First-principles data

orthorhombic Au5 Ti1 in Cmmm
functional: HSEsol
calculated electronic band gap: 0.0 eV